crystal & symmetry & case & functional & remark & result \\
\hline
monoclinic Na₂AcYS₄ & P2/m & V_S⁰ (next to 1 Ac, 3 Na and 2 Y), 32-atom supercell, elemental reference states & GGA-PBEsol & - & defect formation enthalpy ΔH_f 4.64 eV \\
Ba2Ag4SbAs3 & P-4m2 & - & r²SCAN+D3(BJ)-ATM & - & density of electronic states g(E) within roughly 0.4 eV on either side of the Fermi level 0.300 states/eV per atom \\
tetragonal VNbMo₂O₁₀ & P4mm & Cᵢ⁰, 28-atom supercell, elemental reference states & rMS-RPBEl & doubtful: it includes the strain energy of another functional's geometry & defect formation enthalpy ΔH_f 4.30 eV \\
tetragonal magnesium germanium nitride (110) surface & I4̄2d & 8.3-Å-thick slab & LDA & - & surface energy σ 2.13 J m-2 \\
ordered Hf₀.₅Zr₀.₅S₂ & - & V_Hf⁰ in a sheet, 24-atom supercell, elemental reference states & r²SCAN & - & defect formation enthalpy ΔH_f 8.15 eV \\
tetragonal TiNbCo₂Al₁₀ & I4/mmm & - & LDA & doubtful: it includes the strain energy of another functional's geometry & enthalpy of formation -0.43 eV/atom \\
rhombohedral NaZrS₂ (112̄0) surface & R3̄m & 3.6-Å-thick slab & r²SCAN & - & average distance from each atom to its closest neighbor 2.556 angstrom; extent of the slab's atomic coordinates along the surface normal 2.277 angstrom; separation of the closest pair of atoms 2.466 angstrom \\
LiNbFeSn & F-43m & neutral Nb-on-Fe antisite, 32-atom cell & r²SCAN & doubtful & mean radial displacement of the defect's first coordination shell (positive outward) 0.083 angstrom; maximum host-atom displacement Δr_max 0.091 angstrom \\